With PBE+D3(BJ), we obtain for LiGaGe (P6<sub>3</sub>mc) (-1% biaxial strain in the (0001) plane) (remark: doubtful) a DOS within ~0.2 eV of E<sub>F</sub> of 0.067 states/eV per atom. Calculations on Pb<sub>2</sub>CuHgO<sub>4</sub> (P4/mmm) with DFT (PBE) yield a formation energy of -0.70 eV per atom. With PW91, we obtain for a two-dimensional (2D) nanosheet of GeSe (germanium monoselenide) a lowest Γ-point phonon frequency excluding acoustic modes (imaginary reported as negative) of 74.16 1/cm. Calculations on a two-dimensional (2D) nanosheet of Bi<sub>2</sub>Te<sub>3</sub> (bismuth(III) telluride) with DFT-LDA yield a calculated bandgap of 1.01 eV.